DFT results

At the MACE-MPA-0 (machine-learned potential) level, potassium trichlorocuprate(I) (I4/mmm) shows an atomic volume of 28 Å^3/atom. At the MACE-MPA-0 (machine-learned potential) level, SrCd₂YTe₄ (P2/m) shows an atomic volume of 33 Å^3/atom.